Simulation summary

Calculations on Cd₂HgTe₃ [Cmc2₁, #36] with Stillinger-Weber (force field) yield an enthalpy of mixing ΔH_mix from the P63mc end members HgTe and CdTe of 0.009 meV per atom.